Al2PtCo (R3, No. 146)
functional: HISS
remark: doubtful: it includes the strain energy of another functional's geometry
relative energy vs. P21 ordering: 273.3 meV atom⁻¹